We ran r2SCAN on HSE06 geometries on a vacancy of O in monoclinic ZrO2 (P21/c) (charge -1, spin 1/2, on the O site with 4 Zr at a mean 2.21 Å, about C1 symmetry, nucleus: Zr with 7 O at 2.05 to 2.29 Å, 5.81 Å from the atom with the most spin) (remark: hardly checked against measurements for such a metal; the orbital term is left out, and may be large; the isotropic part lacks core polarization; in a test radical the isotropic part was over 25% off the all-electron value) and found that its axial ⁹¹Zr hyperfine coupling b (A∥ = a + 2b) is 0.65 MHz.